First-principles data

Formula, Case, Functional, Remark, Enthalpy at 298 K relative to the separated reactants [kJ/mol]
reactant complex of the gas-phase protolysis ScCp2Cl + HCOOH → Sc(HCOO)Cp2 + HCl, singlet spin state, PW6B95-D3(BJ)//ωB97X-D3(BJ), not checked against measurements, -107.4
entrance-channel complex of the gas-phase NiCl₂ + CH₃OH → NiH(CH₃O)Cl₂ oxidative addition, spin multiplicity 3, ωB97M-V//ωB97X-D3(BJ), not checked against measurements, -94.8
pre-reaction complex of the gas-phase protolysis Hf(CH₃O)₂(NH₂)₂ + NH₃ → Hf(CH₃O)(NH₂)₃ + CH₃OH, singlet spin state, r2SCAN-D4//ωB97X-D3(BJ), not checked against measurements, -59.3
post-abstraction complex for CrO₂Cl₂ + CH₃ → CrO₂Cl + CH₃Cl (gas phase), spin-1/2 state, r2SCAN-D4//ωB97X-D3(BJ), not checked against measurements, -93.8